Crystal & Symmetry & Method & Result \\
\hline
ZrIrBi & F$\bar{4}$3m & r²SCAN & isochoric specific heat capacity (298 K) 0.146 kJ/(kg K) \\
ordered ZnTe$_{0.5}$S$_{0.5}$ & Cm & r²SCAN & highest phonon frequency ω$_{max}$ 321 cm^-1; highest LO phonon frequency at Γ 321 cm^-1; average phonon frequency ⟨ω⟩ 165 cm^-1; Debye temperature from the mean phonon frequency 316 K; largest phonon band gap 41 cm^-1; vibrational zero-point energy 30.6 meV atom⁻¹ \\